First-principles data

CuAu-ordered copper indium disulfide [P-4m2], Br incorporated on the S sublattice (Br_S), 1 in 16 | DFT-LDA | calculated energy gap between occupied and unoccupied states: 0.000 eV
In2BAs3 [P3m1], Cd substituting for In (site 4 of 4), 1 in 16 | r2SCAN meta-GGA | calculated energy gap between occupied and unoccupied states: 0.000 eV
Ag₂Cr₃S₈Ta [R-3m], neutral Cr antisite on the Ag site (Cr_Ag), 28-atom cell | TASK | calculated energy gap between occupied and unoccupied states: 0.000 eV
GeSi₄Sn₅ [Cm], neutral Ge self-interstitial (Geᵢ), 30-atom cell | PBEsol+D3(BJ) | calculated energy gap between occupied and unoccupied states: 0.000 eV
GeIn₂MnO₆ [R3] | HSE06 hybrid DFT | calculated energy gap between occupied and unoccupied states: 1.802 eV | largest atomic spin magnetic moment: 4.341 μB
CsNa2Bi [R-3m], neutral Ar interstitial, 32-atom cell | vdW-DF3-opt2 | calculated energy gap between occupied and unoccupied states: 0.000 eV
6H-ZnS [P63mc], Ti substituting for Zn (site 1 of 3), 1 in 18 | HSE06 hybrid DFT | calculated energy gap between occupied and unoccupied states: 1.617 eV | net spin magnetic moment per cell: 2 μB | largest atomic spin magnetic moment: 1.575 μB
O₆RbScSe₂ [P6₃mc], Cl incorporated on the O sublattice (Cl_O) (4-fold site), 1 in 24 | DD-r2SCANH | calculated energy gap between occupied and unoccupied states: 3.521 eV | net spin magnetic moment per cell: 1 μB | largest atomic spin magnetic moment: 0.192 μB
Ga4PAsSb2 [Cm] | DFT-LDA | calculated energy gap between occupied and unoccupied states: 0.045 eV
wolframite-type magnesium molybdate [P2/c], Mn incorporated on the Mo sublattice (Mn_Mo), 1 in 4 | B3LYP | calculated energy gap between occupied and unoccupied states: 2.125 eV | net spin magnetic moment per cell: 1 μB | largest atomic spin magnetic moment: 1.642 μB
Ge₁₁Si [P-4m2], neutral Ge self-interstitial (Geᵢ), 24-atom cell | HSE06 hybrid DFT | calculated energy gap between occupied and unoccupied states: 0.000 eV
Cl₂INa [R-3m], Te incorporated on the I sublattice (Te_I), 1 in 7 | DD-PBE0 | calculated energy gap between occupied and unoccupied states: 2.302 eV | net spin magnetic moment per cell: 1 μB | largest atomic spin magnetic moment: 0.619 μB
Cd₄Se₃Te [P3m1], I incorporated on the Se sublattice (I_Se) (site 1 of 6), 1 in 18 | DFT (PBEsol) | calculated energy gap between occupied and unoccupied states: 0.000 eV
FePtSb6 [C2/m], Ir substituting for Pt, 1 in 4 | DFT (PBEsol) (remark: doubtful: the moment doesn't fit the electron count, so bands are partly filled on this k-mesh) | calculated energy gap between occupied and unoccupied states: 0.000 eV
As₆Ga₅In₃P₂ [P1], neutral P-site vacancy (V_P) (site 2 of 2), 32-atom cell | r2SCAN meta-GGA | calculated energy gap between occupied and unoccupied states: 0.000 eV
GeSi2 [Pmna], Co substituting for Si (next to 4 Si), 1 in 16 | mBJ | calculated energy gap between occupied and unoccupied states: 0.000 eV